Calculated properties

With PET-OMat-S (machine-learned potential), we obtain for the indium bismuth selenide In2BiSe (R-3m, #166) a lowest optical-branch frequency at the BZ center (negative for an imaginary mode) of 59.06 1/cm. Calculations on the titanium germanide TiGe (P-6m2, #187) with r²SCAN yield a lowest optical-branch frequency at the BZ center (negative for an imaginary mode) of -49.90 1/cm. With HSE06, we obtain for Ag3PO4 (silver(I) phosphate) (P-3m1, #164) (+0.5% uniaxial strain along [11-20]) a lowest optical-branch frequency at the BZ center (negative for an imaginary mode) of 24.72 1/cm. Calculations on AlB4N5 (I-4, #82) (at 6 GPa) with r²SCAN yield a lowest optical-branch frequency at the BZ center (negative for an imaginary mode) of 470.1 1/cm, a direction-averaged lattice contribution to the thermal conductivity at 300 K of 198.1 W m-1 K-1, a lattice thermal conductivity perpendicular to the c axis at 300 K of 198.6 W m-1 K-1, a lattice thermal conductivity κL along c at 300 K of 197.0 W m-1 K-1 and a mean κ_lat of the monoisotopic crystal at T = 300 K of 215.4 W m-1 K-1. With r²SCAN, we obtain for the Sr-Ag-Ga compound SrAg2Ga (R-3m, #166) (-1.6% uniaxial strain along [1-100]) a lowest optical-branch frequency at the BZ center (negative for an imaginary mode) of 43.93 1/cm. Calculations on Rb2AgRhH6 (P-3m1) (-3% biaxial strain in the (0001) plane) with r2SCAN+D3(BJ)-ATM yield a lowest optical-branch frequency at the BZ center (negative for an imaginary mode) of 31.61 1/cm, a mean high-frequency relative permittivity of 3.589, a directionally averaged long-wavelength refractive index of 1.895 and a Δn (ne − no) of 0.393. Calculations on HfZrAsP (P63mc) with PET-OMat-S (machine-learned potential) yield a lowest optical-branch frequency at the BZ center (negative for an imaginary mode) of 79.52 1/cm. With HISS, we obtain for ordered Al0.25In0.75N (P-43m, #215) a lowest optical-branch frequency at the BZ center (negative for an imaginary mode) of 135.2 1/cm.